Simulation summary

r2SCAN+rVV10 with PBEsol's Born charges and ε∞ predicts that the perovskite polymorph of PbTiO3 (monodomain P4mm phase under -1% (001) epitaxial strain, pseudocubic axes chosen so that a ≤ b, 0 K, lattice vectors fixed) (remark: this method missed its lab check; functionals give different space groups; the cell is polar, so this may be a frozen ferroelectric's response) has a relative permittivity normal to the film between −1 and +1 MV/cm of 29.8, an out-of-plane polarization change ΔP_⊥ under a field of 1 MV/cm applied in the stiffer sense of 2.47 μC/cm² and an out-of-plane W_st at 1 MV/cm (stiffer field polarity) of 1.21 J/cm³.
LDA gives the perovskite polymorph of CaTiO3 ((001) film clamped to the lattice of LaNiO3, space group P21/m, pseudocubic axes a ≤ b, single domain at 0 K and fixed strain) (remark: the same calculation in r2SCAN+rVV10 missed its lab check; r2SCAN+rVV10 overestimates undoped CaTiO3's permittivity) a relative permittivity normal to the film between −1 and +1 MV/cm of 154, a change in out-of-plane polarization from 0 to 1 MV/cm of 13.52 μC/cm² and an out-of-plane energy storage density at 1 MV/cm of 5.64 J/cm³.
LDA gives a rutile TiO2/GeO2 (100) superlattice (period of 7 + 1 cation planes, zero-stress cell, P2/m symmetry, axes of the ideal rutile cell, single domain, constant strain, T = 0 K) (remark: the same calculation in r2SCAN+rVV10 missed its lab check; undoped rutile TiO2 comes out much too soft) an out-of-plane dielectric constant between fields of ±1 MV/cm of 74.6, a change in cross-plane polarization from 0 to 1 MV/cm of 6.51 μC/cm² and an out-of-plane ESD at 1 MV/cm of 3.25 J/cm³.
LDA gives rutile TiO2 with 2 Sc for Ti and 1 O vacancy in 12 formula units (lowest arrangement found, stress-free, space group Pm, the ideal rutile cell's axes a ≤ b, single domain at 0 K and fixed strain) (remark: the same calculation in r2SCAN+rVV10 missed its lab check; the rutile cell can't hold a distortion that may lower it; seems to include a switch that may be irreversible; the cell is polar, so this may be a frozen ferroelectric's response; undoped rutile TiO2 comes out much too soft) an effective k value along c over ±1 MV/cm of 149, an electric polarisation induced by a 1 MV/cm field in the less polarisable sense of the c axis of 6.91 μC/cm², an energy-storage density W at E = 1 MV/cm (E ∥ c, stiffer polarity) of 3.17 J/cm³, an electric polarisation induced by a 1 MV/cm field in the more polarisable sense of the c axis of 19.33 μC/cm² and a stored energy density at 1 MV/cm along c (softer field polarity) of 7.55 J/cm³.
r2SCAN+rVV10 with PBEsol's Born charges and ε∞ predicts that Ba-doped SrTiO3 perovskite (4 Ba replacing Sr per 8 f.u.) (one quasi-random cell, (001) film clamped to the lattice of SrVO3, space group P42mc, pseudocubic axes a ≤ b, single domain at 0 K and fixed strain) (remark: this method missed its lab check; for one orientation of the dopants; the cell is polar, so this may be a frozen ferroelectric's response; omits the quantum motion that keeps real SrTiO3 non-polar) has a relative permittivity normal to the film between −1 and +1 MV/cm of 20.8, an out-of-plane polarization change ΔP_⊥ under a field of 1 MV/cm applied in the stiffer sense of 1.72 μC/cm² and an out-of-plane W_st at 1 MV/cm (stiffer field polarity) of 0.85 J/cm³.
LDA gives rock-salt SrO (stress-free, space group Fm-3m, pseudocubic axes a ≤ b ≤ c, single domain at 0 K and fixed strain) (remark: not checked against measurements) an effective k value along c over ±1 MV/cm of 18.7, an electric-field-induced polarisation in the c direction at 1 MV/cm of 1.57 μC/cm² and an energy stored per unit volume in a 1 MV/cm field parallel to c of 0.79 J/cm³.
r2SCAN+rVV10 with PBEsol's Born charges and ε∞ predicts that anatase TiO2 co-doped with 2 Sc and 1 Mo on Ti sites per 8 formula units (energetically preferred among the configurations studied, no residual stress, space group No. 8 (Cm), a ≤ b (ideal anatase host axes), monodomain at 0 K with strain held fixed) (remark: this method missed its lab check; the cell is polar, so this may be a frozen ferroelectric's response) has an effective dielectric constant along the a axis over a ±1 MV/cm field range of 73.3, an induced polarization P_ind (1 MV/cm, E ∥ a) of 6.40 μC/cm² and an energy storage density at 1 MV/cm along the a axis of 2.73 J/cm³.
PBEsol gives the perovskite polymorph of SrZrO3 (monodomain P21/m phase under -2% (001) epitaxial strain, pseudocubic axes chosen so that a ≤ b, 0 K, lattice vectors fixed) (remark: not checked against measurements) a relative permittivity normal to the film between −1 and +1 MV/cm of 46.2, a change in out-of-plane polarization from 0 to 1 MV/cm of 4.00 μC/cm² and an out-of-plane energy storage density at 1 MV/cm of 1.95 J/cm³.
LDA predicts that TiO2:Al (rutile, 2 Al_Ti + 1 V_O in 8 f.u.) (lowest arrangement found, (110) film strained 50% of the way to the lattice of IrO2, space group Cm, the ideal rutile cell's axes a ≤ b, single domain at 0 K and fixed strain) (remark: the same calculation in r2SCAN+rVV10 missed its lab check; undoped rutile TiO2 comes out much too soft) has a relative permittivity normal to the film between −1 and +1 MV/cm of 35.8, an out-of-plane polarization change ΔP_⊥ under a field of 1 MV/cm applied in the stiffer sense of 2.86 μC/cm² and an out-of-plane W_st at 1 MV/cm (stiffer field polarity) of 1.40 J/cm³.
LDA predicts that a (110)-stacked superlattice of MgO and BeO, both in the sodium chloride structure (2 and 1 cation planes in turn, stress-free, space group P21/m, pseudocubic axes a ≤ b, single domain at 0 K and fixed strain) (remark: not checked against measurements; r2SCAN+rVV10 misses the rise in permittivity seen in real (Be,Mg)O films) has an out-of-plane dielectric constant between fields of ±1 MV/cm of 7.60, a change in cross-plane polarization from 0 to 1 MV/cm of 0.58 μC/cm² and an out-of-plane ESD at 1 MV/cm of 0.29 J/cm³.
PBEsol gives rutile TiO2 ((111) film at +2% biaxial strain, space group C2, the ideal rutile cell's axes a ≤ b, single domain at 0 K and fixed strain) (remark: the same calculation in r2SCAN+rVV10 missed its lab check; functionals give different space groups; seems to include a switch that may be irreversible; undoped rutile TiO2 comes out much too soft) a relative permittivity normal to the film between −1 and +1 MV/cm of 341, a change in out-of-plane polarization from 0 to 1 MV/cm of 30.12 μC/cm² and an out-of-plane energy storage density at 1 MV/cm of 14.04 J/cm³.
LDA predicts that Be-alloyed rock-salt MgO containing 4 Be in place of Mg per 16 formula units (one SQS supercell relaxed to zero stress, P1 symmetry, a_pc ≤ b_pc ≤ c_pc, monodomain, fixed-strain response at T = 0 K) (remark: not checked against measurements; r2SCAN+rVV10 misses the rise in permittivity seen in real (Be,Mg)O films) has an effective k value along c over ±1 MV/cm of 10.0, an electric-field-induced polarisation in the c direction at 1 MV/cm of 0.80 μC/cm² and an energy stored per unit volume in a 1 MV/cm field parallel to c of 0.40 J/cm³.
PBEsol gives TiO2:Ga (rutile, 2 Ga_Ti + 1 V_O in 8 f.u.) (single-domain (101) thin film coherent with IrO2, at 0 K and constant strain, energetically preferred among sampled configurations, P1 structure, axes of the rutile parent cell) (remark: the same calculation in r2SCAN+rVV10 missed its lab check; for one orientation of the dopants; undoped rutile TiO2 comes out much too soft) a relative permittivity normal to the film between −1 and +1 MV/cm of 87.5, an out-of-plane polarization change ΔP_⊥ under a field of 1 MV/cm applied in the stiffer sense of 6.85 μC/cm² and an out-of-plane W_st at 1 MV/cm (stiffer field polarity) of 3.33 J/cm³.
r2SCAN+rVV10 with PBEsol's Born charges and ε∞ predicts that Hf-doped CaTiO3 perovskite (4 Hf replacing Ti per 8 f.u.) (one SQS supercell relaxed to zero stress, P1 symmetry, a_pc ≤ b_pc ≤ c_pc, monodomain, fixed-strain response at T = 0 K) (remark: this method missed its lab check; the cell is polar, so this may be a frozen ferroelectric's response; r2SCAN+rVV10 overestimates undoped CaTiO3's permittivity) has an effective dielectric constant along the a axis over a ±1 MV/cm field range of 49.8, an induced polarization along the a axis at 1 MV/cm for the stiffer field polarity of 4.16 μC/cm², an energy storage density (ESD) at 1 MV/cm in the stiffer of the ±a directions of 2.06 J/cm³, an induced polarization P_ind (1 MV/cm, E ∥ a, softer sense) of 4.47 μC/cm² and an energy storage density at 1 MV/cm along the a axis, in the softer sense of 2.26 J/cm³.
LDA predicts that perovskite SrHfO3 with 4 Ba for Sr in 8 formula units (one quasi-random cell, stress-free, space group Pmm2, pseudocubic axes a ≤ b ≤ c, single domain at 0 K and fixed strain) (remark: not checked against measurements) has an effective dielectric constant along the a axis over a ±1 MV/cm field range of 43.0, an induced polarization P_ind (1 MV/cm, E ∥ a) of 3.72 μC/cm² and an energy storage density at 1 MV/cm along the a axis of 1.85 J/cm³.
r2SCAN+rVV10 with PBEsol's Born charges and ε∞ predicts that perovskite SrTiO3 with 4 Y for Sr and 4 Al for Ti in 8 formula units (one quasi-random cell, stress-free, space group P1, pseudocubic axes a ≤ b ≤ c, single domain at 0 K and fixed strain) (remark: this method missed its lab check; the cell is polar, so this may be a frozen ferroelectric's response; omits the quantum motion that keeps real SrTiO3 non-polar) has an effective dielectric constant along the a axis over a ±1 MV/cm field range of 49.0, an induced polarization along the a axis at 1 MV/cm for the stiffer field polarity of 4.23 μC/cm², an energy storage density (ESD) at 1 MV/cm in the stiffer of the ±a directions of 2.06 J/cm³, an induced polarization P_ind (1 MV/cm, E ∥ a, softer sense) of 4.26 μC/cm² and an energy storage density at 1 MV/cm along the a axis, in the softer sense of 2.08 J/cm³.